| Formula | Symmetry | Method | Result |
|---|---|---|---|
| barium nickel manganese oxide (Ba₂NiMn₂O₅) | I4̄m2 | r²SCAN | formation energy -2.08 eV per atom |
| cadmium zinc beryllium telluride (CdZn₂BeTe₄) | I4̄2m | r2SCANh | calculated band gap 2.59 eV |
| barium zinc sulfide (BaZnS₂) | Pnma | r2SCAN+rVV10 | net magnetic moment 0.00 μB per atom |
| K2NiF4-type Rb2MgF4 | I4/mmm | r²SCAN | volume 16.2 Å³ per atom |
| strontium nickel palladium antimonide (SrNiPd₄Sb₃) | Cmcm | r²SCAN | density 8.43 g/cm³; energy above competing phases 35 meV/atom; cohesive energy 3.96 eV/atom; states at Fermi level 0.41 per eV per atom |
| NaCl·H₂O | Pmma | r2SCAN+rVV10 | shear modulus 11 GPa; Young's modulus 29 GPa |
| lithium nickel iron oxide (LiNi₃Fe₂O₈) | R3̄m | r²SCAN | volume 9.6 Å³ per atom |
| mercury(II) bromide iodide | P2₁2₁2₁ | r2SCAN+rVV10 | density 6.25 g/cm³; cohesive energy 1.65 eV/atom |
| lithium lanthanum bismuth oxide (LiLa₂BiO₆) | P2₁/c | GGA-PBE | net magnetic moment 0.00 μB per atom |
| rubidium thallium gallium telluride (Rb₂TlGaTe₄) | I4̄2m | the RPA on the volume (on PBEsol's orbitals) | volume by the RPA 35.02 Å³ per atom |
| LiHCO₃·H₂O | P1̄ | r2SCAN+rVV10 | density 1.71 g/cm³; energy above competing phases 23 meV/atom; cohesive energy 4.52 eV/atom |
| Eu1 N1 Si2 W2 | P4/mmm | r²SCAN | shear modulus 108 GPa; Young's modulus 270 GPa |